1. a Ge vacancy near the interface of Al2O3 on Ge(001), 3.3 Å into the Ge from interface 1, the upper (001) face of Ge against Al2O3, at a site bonded to 4 Ge: TASK (remark: one site in one model; the defect moves or rebonds away from this site; its rebonding leaves an atom further out short of a bond; not converged with the cell's size; a charge may be bound only by the small cell; the same calculation in HSE06 missed its lab check) transition level above valence band of Ge (-1/-2) 0.25 eV